Computed values

[r2SCAN+rVV10] Mg5TeSe3S in R3m: mass density = 4.13 g/cm^3, E_compound − E_competing phases = 43 meV/atom, crystal binding energy relative to isolated atoms = 3.66 eV per atom
[r2SCAN+rVV10] Mg3Mn(BF4)8 in C2/m: mass density = 2.79 g/cm^3, crystal binding energy relative to isolated atoms = 5.24 eV per atom
[DFT-r2SCAN] LiIrPd3Zn3 in Cmme: mass density = 10.95 g/cm^3, E_compound − E_competing phases = 25 meV/atom, crystal binding energy relative to isolated atoms = 3.67 eV per atom, D(E_F) = 0.18 per eV per atom
[r2SCAN+rVV10] HoErReB6 in Pbam: mass density = 10.19 g/cm^3, E_compound − E_competing phases = -7 meV/atom, D(E_F) = 0.19 per eV per atom
[DFT-HSE06] Pd2Sc23Ga7O48 in P1: mass density = 4.56 g/cm^3
[optB86b-vdW] AlS2 in P-4m2: mass density = 2.23 g/cm^3, E_compound − E_competing phases = 302 meV/atom, D(E_F) = 0.41 per eV per atom
[DFT-r2SCAN] CrB-type TiB: mass density = 4.60 g/cm^3, E_compound − E_competing phases = 5 meV/atom, crystal binding energy relative to isolated atoms = 6.33 eV per atom, D(E_F) = 0.46 per eV per atom; vs experiment: TiB (Pnma): density = 4.57 g/cm³, cohesive energy = 279 kcal/mol (298 K)
[r2SCAN+rVV10] Ba3SbBO3 in P63/mmc: mass density = 5.04 g/cm^3, E_compound − E_competing phases = -47 meV/atom, crystal binding energy relative to isolated atoms = 5.61 eV per atom